Simulation summary

Calculations on VTa5Pt2 (P-4m2) with LAK yield a density of states N(E) averaged over approximately E_F ± 0.2 eV of 0.703 states/eV per atom, a degree of spin polarisation around E_F of 0.98 % and a maximum site-projected spin moment of 1.397 μ_B.
With HSE06, we obtain for rhombohedral Ti2SiO (R3m, no. 160) a density of states N(E) averaged over approximately E_F ± 0.2 eV of 0.419 states/eV per atom and an avg. Fermi velocity v_F of 3.486 10⁵ m/s.
Calculations on Ba2ScO3 (Immm) (+1.5% uniaxial strain along [001]) with r2SCAN-L yield a density of states N(E) averaged over approximately E_F ± 0.2 eV of 0.126 states/eV per atom, a strain energy of 1.528 meV atom⁻¹ and a uniaxial stress σ (positive in tension) of 1.887 GPa.
With WC, we obtain for MgSc2Sn (P4/mmm) a density of states N(E) averaged over approximately E_F ± 0.2 eV of 1.094 states/eV per atom and an avg. Fermi velocity v_F of 2.605 10⁵ m/s.